First-principles data

## gas-phase ligand exchange Ti(CH3)2Cp2 + BH3 → TiH(CH3)Cp2 + BH2CH3
r²SCAN-D4//ωB97X-D3(BJ) results
remark: not checked against measurements
ΔH$_{r}$(T = 298 K): -46.7 kJ mol⁻¹

## amorphous In-Ga-Zn oxide (In:Ga:Zn = 2:1:3), O atom (bonded to 1 In and 3 Zn; 3.62 Å from the defect) at an O vacancy holding two H (charge 0; as two H on metals; the missing O was bonded to 3 In and 1 Zn; nearest metals In at 2.0 Å, Zn at 2.3 Å, In at 2.5 Å, In at 2.5 Å and Zn at 2.6 Å)
LAK on r²SCAN geometries results
remark: such values missed their lab check; a learned potential made the glass
¹⁷O quadrupolar coupling constant C_Q: 2.55 MHz

## reaction Ni(CO)$_{2}$(N$_{2}$)(g) → Ni(CO)(N$_{2}$)(g) + CO(g)
CCSD(T)//ωB97X-D3(BJ) results
remark: not checked against measurements; some of this molecule's thresholds have a large triples correction
BDE at 0 K: 1.36 eV

## WS2, recoiling S atom, 2H polytype, bonded to 3 W, 150-atom cell at 0 K, at r2SCAN+rVV10's lattice, kicked along [0.8 -1 0.2 -0.14], 60° from pointing at a bonded neighbour, on a line that passes 1.4 Å from the S atom 2.8 Å ahead, one trajectory after a recoil of 14.3 eV
r²SCAN molecular dynamics results
recoil atom kinetic energy after 442.38 fs: 0.25 eV
recoil atom kinetic energy after 664.1 fs: 0.01 eV

## F-containing a-Al$_{2}$O$_{3}$ after O → 2 F exchange at 5.4 O/nm² (rearranged structure), reaction O(surface) + 2 HF(g) → 2 F(surface) + H2O(g), cell area 1.11 nm²
RPBE//r²SCAN+rVV10 results
remark: not checked against measurements; a rebuilt layer, which a real surface needn't reach; one patch of a glass that a learned potential made
integral reaction energy at this coverage, averaged from zero coverage: -1.10 eV
mean energy change of the reaction on going from 3.6 nm⁻² to this coverage: -1.45 eV

## rutile SnO2 (P42/mnm), Ta on Sn's site next to Zn on Sn's site, charge 0, spin 1/2, about Cs symmetry, nucleus: Ta with 6 O at 1.86 to 2.09 Å, part of the defect, 4.92 Å from the atom with the most spin
DD-PBE0 on HSE06 geometries results
Voronoi atomic spin population ρ: 0.000 electrons

## the reaction Pt(CH3)2(CO)* → Pt(CH3)2* + CO* on Pt(111)
harmonic transition-state theory on r²SCAN+rVV10//rev-vdW-DF2 results
remark: the same calculation in rev-vdW-DF2 missed its lab check on barriers
log10 of the forward rate coefficient in s⁻¹ at 200 °C: 10.6
log10 of the forward rate coefficient in s⁻¹ at 300 °C: 11.0
log10 of the forward rate coefficient in s⁻¹ at 400 °C: 11.2
log10 of the reverse rate constant in s⁻¹ at 300 °C, per site at unit coverages: 7.7

## the reaction Cu(hfac)(cod)(g) + 1/2 N2H4(g) → Cu(s) + Hhfac(g) + cod(g) + 1/2 NHNH(g), Hhfac: hexafluoroacetylacetone (enol), cod: 1,5-cyclooctadiene, hfac: hexafluoroacetylacetonate
ωB97M-V with measured sublimation enthalpies results
remark: this method missed its lab check
reaction enthalpy at 298 K: 0.63 eV

## aqueous [Ru(C6H5O7)(OH)(H2O)2], octahedral, triplet, ligand bound by 1 alcohol O and 2 carboxyl O, protonated at carboxyl O; ligand, in any protonation state: citrate
B3LYP-D4/C-PCM with no outer waters results
highest harmonic vibrational frequency: 3798 cm⁻¹

## Ti on Ta's site in amorphous Ta40W35Si25, mean over sites
RPBE on r²SCAN geometries results
remark: not checked against measurements; a learned potential made the glass; only 2 sites gave a value; sites were chosen for an easy hop of the host's atom
solute–vacancy binding energy for an adjacent Ta vacancy (positive = attraction): 0.03 eV
E$_{m}$ (hop into adjacent Ta vacancy): 0.60 eV
ΔQ relative to Ta self-diffusion (ΔE$_{m}$ − E$_{b}$, vacancy mechanism, E$_{b}$ > 0 for attraction): -0.27 eV

## NH$_{3}$* → NH$_{2}$* + H* on Rh(211) precovered with 1.7 hfac nm⁻², 1.78 nm² cell, hfac: hexafluoroacetylacetonate
RPBE//rev-vdW-DF2 results
remark: the layer has a lower arrangement that the search missed; the search may have missed a lower arrangement of the layer; the clean surface's cell may differ in width
change in transition-state energy from the clean surface, with both energies relative to the gas: -0.08 eV

## hydrolysis of Si(OSiH$_{3}$)$_{3}$–OH (a cluster mimicking SiO$_{2}$) at the Si–O bond promoted by HF(aq), 3 extra explicit H2O, [etchant] = 1 M, associative pathway
PBE0-D3(BJ)/SMD//B3LYP-D4 results
remark: this method missed its lab check
Gibbs free energy of activation ΔG‡ at 25 °C for the greatest climb from the reactants or any previously reached minimum: 82.7 kJ mol⁻¹
log10 of the per-bond transition state theory rate in s⁻¹ at 25 °C in 1 M etchant: -1.7

## uncoated rutile-phase TiO$_{2}$(110), ordered monolayer of the sulfonic acid C4H10O3S (R-SO3H → RSO3* + H*, R = butyl, H* on a surface anion), 2.61 molecules per square nanometre, with 1 in the computational cell
rev-vdW-DF2 results
remark: this kind of calculation missed its lab check; sensitive to the slab's thickness
height of the monolayer's topmost atom above that of the uncoated surface, excluding hydrogen atoms: 3.1 Å

## amorphous InGaZnO4 with 6.9 OH per nm², reaction O-H* + Zr(NEtMe)4 → O-Zr(NEtMe)3* + HNEtMe (first ligand exchange), 1.16 nm² cell
r²SCAN+rVV10 results
remark: one patch of a glass that a learned potential made; the path is probably at a poor site
final length of the Zr-O bond formed in the reaction: 2.09 Å

## α-quartz SiO$_{2}$, S–vacancy complex (S$_\text{O}$–V$_\text{Si}$), charge -1, spin 1/2, about C1 symmetry, nucleus: O with 2 Si at 1.61 to 1.80 Å, part of the defect, 2.74 Å from the atom with the most spin
PBEsol on HSE06 geometries results
remark: this charge is never the stable one
a$_{iso}$(¹⁷O): 1.99 MHz
¹⁷O dipolar hyperfine coupling T (A∥ = a$_{iso}$ + 2T): -0.85 MHz
e²qQ/h for ¹⁷O: -6.30 MHz
Voronoi atomic spin population ρ: 0.003 electrons

## In-Ga-Zn oxide (amorphous, 5:1:3 metal atomic ratio), Zn atom (neighbours O at 1.88, 1.97, 1.98 and 1.99 Å; nearest metal Zn at 3.03 Å), quenched sample no. 5, free of defects
r2SCAN meta-GGA results
remark: not checked against measurements; a learned potential made the glass
Zn 1s binding energy shift in the initial-state approximation, relative to the Zn mean in the pristine film: -0.07 eV